Simulation summary

Calculations on ordered Na2.5Li0.5Bi (R-3m) (temperature: 300) with self-consistent phonons (a learned potential corrected by PBEsol, on DFT's structure as the potential relaxed it when warm) yield a SCPH static-limit frequency of the lowest superlattice phonon at room temperature with a potential corrected to the PBEsol level of -14 cm-1, a lowest static phonon frequency among modes that double the unit cell at room temperature from SCPH using a potential corrected to PBEsol of 6 cm-1, a lowest optical phonon frequency at Γ in the static limit at room temperature from SCPH with a PBEsol-corrected interatomic potential of 34 cm-1, an anharmonicity measure σ^A at room temperature (SCPH, structure relaxed with a PBEsol-corrected MLIP) of 0.51 and an atomic volume at room temperature from SCPH with a PBEsol-corrected machine-learning potential of 27.56 A^3/atom.

Calculations on Cs2TeF6 (Fm-3m) (temperature: 300) with self-consistent phonons (a learned potential corrected by PBEsol, on DFT's structure as the potential relaxed it when warm) yield a SCPH static-limit frequency of the lowest superlattice phonon at room temperature with a potential corrected to the PBEsol level of -36 cm-1, a lowest static phonon frequency among modes that double the unit cell at room temperature from SCPH using a potential corrected to PBEsol of -27 cm-1, a lowest optical phonon frequency at Γ in the static limit at room temperature from SCPH with a PBEsol-corrected interatomic potential of -36 cm-1, an anharmonicity measure σ^A at room temperature (SCPH, structure relaxed with a PBEsol-corrected MLIP) of 0.48 and an atomic volume at room temperature from SCPH with a PBEsol-corrected machine-learning potential of 24.06 A^3/atom.

Calculations on BaAg2SiTe4 (I-42m) (temperature: 300) with self-consistent phonons (a learned potential corrected by PBEsol, on DFT's structure as the potential relaxed it when warm) yield a SCPH static-limit frequency of the lowest superlattice phonon at room temperature with a potential corrected to the PBEsol level of -16 cm-1, a lowest static phonon frequency among modes that double the unit cell at room temperature from SCPH using a potential corrected to PBEsol of 12 cm-1, a lowest optical phonon frequency at Γ in the static limit at room temperature from SCPH with a PBEsol-corrected interatomic potential of -16 cm-1, an anharmonicity measure σ^A at room temperature (SCPH, structure relaxed with a PBEsol-corrected MLIP) of 0.40 and an atomic volume at room temperature from SCPH with a PBEsol-corrected machine-learning potential of 30.91 A^3/atom.

Calculations on ordered PbBr0.5Cl1.5 (R3m) (temperature: 300) with self-consistent phonons (a learned potential corrected by PBEsol, on DFT's structure as the potential relaxed it when warm) yield a SCPH static-limit frequency of the lowest superlattice phonon at room temperature with a potential corrected to the PBEsol level of 14 cm-1, a lowest static phonon frequency among modes that double the unit cell at room temperature from SCPH using a potential corrected to PBEsol of 14 cm-1, a lowest optical phonon frequency at Γ in the static limit at room temperature from SCPH with a PBEsol-corrected interatomic potential of 29 cm-1, a static frequency of the lowest zone-center optical phonon, if polar, at room temperature (SCPH, PBEsol-corrected potential) of 29 cm-1, an anharmonicity score σ^A at room temperature from SCPH using an ML potential corrected to PBEsol of 0.47 and an atomic volume at room temperature from SCPH with a PBEsol-corrected machine-learning potential of 29.66 A^3/atom.